Simulation summary

Calculations on ordered Al0.5In0.5N (space group P-4m2) (under uniaxial strain of +3% in the [100] direction, other dimensions fixed) with PBEsol yield a minimum optical phonon frequency ω_min at the Γ point (imaginary modes negative) of 200.3 1/cm.